Calculated properties

Ge2Sb2Se5 [P-3m1, No. 164], ordered P-3m1 structure with 43% unlike-atom pairs by r2SCAN+rVV10 => density 5.749 g/cm³, mean distance to the nearest neighbour 2.751 Å, lattice constant a 3.976 Å, lattice constant c 33.06 Å
Mg3CdPbO6 [R3m, No. 160] by r²SCAN => density 5.365 g/cm³, mean distance to the nearest neighbour 2.016 Å, lattice constant a 3.512 Å, lattice constant c 42.48 Å, mean distance from the Pb site to its 5 nearest neighbours 2.155 Å
LiYI4 [C2/m, No. 12] by r2SCAN+D3(BJ) => density 4.458 g/cm³, mean distance to the nearest neighbour 2.894 Å, lattice constant a 17.31 Å, lattice constant b 8.592 Å, lattice constant c 12.10 Å, β of the conventional cell 90.68 °
Hf3Co2Ga3 [P-62m] by r²SCAN => density 11.11 g/cm³, mean distance to the nearest neighbour 2.619 Å, lattice constant a 6.782 Å, lattice constant c 3.236 Å, mean distance from the Hf site to its 12 nearest neighbours 2.864 Å
SrCaSn2O6 [P4/mmm, No. 123] by HSE => density 5.814 g/cm³, mean distance to the nearest neighbour 2.185 Å, lattice constant a 5.711 Å, lattice constant c 4.037 Å, mean distance from the Sr site to its 12 nearest neighbours 2.865 Å
TaMnAu6 [C2/m] by r²SCAN => density 17.16 g/cm³, mean distance to the nearest neighbour 2.839 Å, lattice constant a 8.879 Å, lattice constant b 4.210 Å, lattice constant c 8.322 Å, β of the conventional cell 118.1 °
Li3BiTe4 [I4/mmm, No. 139] by r²SCAN => density 5.630 g/cm³, mean distance to the nearest neighbour 2.947 Å, lattice constant a 6.058 Å, lattice constant c 11.90 Å, mean distance from the Li site to its 6 nearest neighbours 3.001 Å
TlIF6 [R-3m, No. 166] by r²SCAN => density 5.107 g/cm³, mean distance to the nearest neighbour 2.138 Å, lattice constant a 5.643 Å, lattice constant c 15.75 Å, mean distance from the Tl site to its 12 nearest neighbours 3.174 Å
Sn7S5Se2 [R-3m, No. 166] by r²SCAN => density 5.397 g/cm³, mean distance to the nearest neighbour 2.923 Å, lattice constant a 4.151 Å, lattice constant c 71.09 Å, mean distance from the Sn site to its 6 nearest neighbours 2.934 Å
SrPd2O6 [P-31m, No. 162] by r²SCAN => density 5.273 g/cm³, mean distance to the nearest neighbour 2.022 Å, lattice constant a 5.175 Å, lattice constant c 5.385 Å, mean distance from the Pd site to its 6 nearest neighbours 1.961 Å
ScTaMn4 [P4/mmm, No. 123] by GGA-PBEsol => density 9.232 g/cm³, mean distance to the nearest neighbour 2.504 Å, lattice constant a 2.921 Å, lattice constant c 9.396 Å, mean distance from the Ta site to its 14 nearest neighbours 2.719 Å
K2AgMnBr6 [C2/m, No. 12], collinear AFM, moments changing sign from one (110) plane to the next by r²SCAN => density 3.997 g/cm³, mean distance to the nearest neighbour 2.691 Å
SnCd4Se4Te [R3m, No. 160] by r2SCAN+rVV10 => density 6.876 g/cm³, mean distance to the nearest neighbour 2.870 Å, lattice constant a 4.102 Å, lattice constant c 50.30 Å, mean distance from the Cd site to its 6 nearest neighbours 2.877 Å
Mo5S2Se4Te4 [P3m1, No. 156] by rev-vdW-DF2 => density 6.977 g/cm³, mean distance to the nearest neighbour 2.585 Å, lattice constant a 3.357 Å, lattice constant c 33.42 Å, mean distance from the Mo site to its 6 nearest neighbours 2.610 Å
Zr4VO3N2 [R-3m, No. 166] by GGA-PBEsol => density 7.258 g/cm³, mean distance to the nearest neighbour 2.203 Å, lattice constant a 3.208 Å, lattice constant c 37.89 Å, mean distance from the O site to its 6 nearest neighbours 2.254 Å
PbCdSn2Te4 [Imma, No. 74] by r²SCAN => density 6.943 g/cm³, mean distance to the nearest neighbour 3.144 Å, lattice constant a 8.945 Å, lattice constant b 9.004 Å, lattice constant c 12.68 Å, mean distance from the Te site to its 6 nearest neighbours 3.173 Å
Cs2AgAuS2 [P-6m2, No. 187] by GGA-PBEsol => density 6.242 g/cm³, mean distance to the nearest neighbour 2.861 Å, lattice constant a 4.308 Å, lattice constant c 10.51 Å, mean distance from the S site to its 3 nearest neighbours 2.487 Å
LuCuP2Se6 [P-31c] by r2SCAN+D3(BJ) => density 5.392 g/cm³, mean distance to the nearest neighbour 2.302 Å, lattice constant a 6.411 Å, lattice constant c 13.40 Å, mean distance from the Lu site to its 6 nearest neighbours 2.806 Å
Hf2NbMn3 [R-3m, No. 166] by r²SCAN => density 10.51 g/cm³, mean distance to the nearest neighbour 2.664 Å, lattice constant a 5.277 Å, lattice constant c 12.09 Å, mean distance from the Nb site to its 6 nearest neighbours 2.525 Å
PtLi8 [I4/mmm, No. 139], -3.6% isotropic strain within the (001) plane by r²SCAN => density 2.806 g/cm³, mean distance to the nearest neighbour 2.572 Å, shortest distance from Pt to its first shell of neighbours 2.603 Å
MoCu3S4 [Ima2, No. 46] by r²SCAN => density 4.589 g/cm³, mean distance to the nearest neighbour 2.229 Å, lattice constant a 6.891 Å, lattice constant b 7.770 Å, lattice constant c 11.21 Å
RhCu5 [P4/mmm] by r²SCAN => density 9.735 g/cm³, mean distance to the nearest neighbour 2.529 Å, lattice constant a 2.599 Å, lattice constant c 10.62 Å, shortest distance from Rh to another atom 2.599 Å
NaBBr4 [Cmcm, No. 63] by r²SCAN => density 3.229 g/cm³, mean distance to the nearest neighbour 2.187 Å, lattice constant a 9.734 Å, lattice constant b 7.397 Å, lattice constant c 10.10 Å, mean distance from the Br site to its first shell of neighbours 2.027 Å
MgCdBe2Te4 [P3m1, No. 156] by HSE => density 4.918 g/cm³, mean distance to the nearest neighbour 2.570 Å, lattice constant a 4.244 Å, lattice constant c 14.40 Å, mean distance from the Be site to its 4 nearest neighbours 2.532 Å